Within HSE06, Si on Ga's site in GaAl3O6 [P-1] (remark: further charges may be stable) is found to have a donor level (+1/0) above E_v of 5.73 eV and a donor ionization energy (+1/0) of 0.07 eV. Within HSE06, an oxygen monovacancy in norsethite barium magnesium carbonate [R-3c, No. 167] is found to have a transition level (+2/0) above E_v of 2.83 eV, a transition level (+2/0) below E_c of 3.45 eV, an acceptor ionization energy (0/-1) of 5.41 eV, an acceptor level (0/-1) below E_c of 0.87 eV, a double acceptor level (-1/-2) above E_v of 6.23 eV and a double acceptor level (-1/-2) below E_c of 0.05 eV. A silicon-on-zirconium substitution neighboring a magnesium-on-zirconium substitution in monoclinic zirconium dioxide [P2_1/c, No. 14] was studied in PBE0 (remark: some electrons of Mg_Zr–Si_Zr(-3) may be the host's own), where its triple acceptor level (-2/-3) above E_v equals 5.43 eV. A sulfur monovacancy in monoclinic ordered SrSe0.25S0.75 [C2/m, No. 12] (2d site at (0, 0.5, 0.5)) was studied in DD-RSH-CAM (remark: further charges may be stable), where its double donor level (+2/+1) above E_v equals 2.18 eV, its double donor level (+2/+1) below E_c equals 1.86 eV, its donor level (+1/0) above E_v equals 3.27 eV and its donor ionization energy (+1/0) equals 0.77 eV. An antimony monovacancy in monoclinic Ir3MgSb3Ta2 [Cc, No. 9] (Wyck. 4a, frac. coords. 0.24 0.08 0.76) was studied in r2SCAN with HSE06 band edges (remark: further charges may be stable), where its triple acceptor level (-2/-3) above E_v equals 1.14 eV and its triple acceptor level (-2/-3) below E_c equals 0.38 eV. Within r2SCAN with HSE06 band edges, a potassium-on-barium substitution in cubic Ba2O6SeSr [Fm-3m, No. 225] (remark: further charges may be stable) is found to have an acceptor ionization energy (0/-1) of 0.85 eV and an acceptor level (0/-1) below E_c of 3.72 eV. Within r2SCAN with HSE06 band edges, Sc vacancy in SrSc2F8 [C2/m] (remark: further charges may be stable) is found to have a double donor level (+2/+1) above E_v of 1.11 eV, a double donor level (+2/+1) below E_c of 6.99 eV, a triple acceptor level (-2/-3) above E_v of 3.39 eV and a triple acceptor level (-2/-3) below E_c of 4.72 eV. A lithium-on-gallium substitution neighboring a beryllium-on-gallium substitution in α-gallium nitride was studied in HSE06 (remark: the host may rearrange around Be_Ga–Li_Ga(+1); the host may rearrange around Be_Ga–Li_Ga(0)), where its donor level (+1/0) above E_v equals 0.19 eV and its donor ionization energy (+1/0) equals 3.01 eV.